Ca₄CuAg₃ (space group Pmm2) | DFT-r2SCAN | lightness in the CIE L*a*b* color space: 87 | colour parameter a*: -1 | color parameter b*: 4 | CIELAB chroma: 5
BaPtGa4 (space group Cmcm) | DFT-r2SCAN | lightness in the CIE L*a*b* color space: 85 | colour parameter a*: 1 | color parameter b*: 4 | CIELAB chroma: 4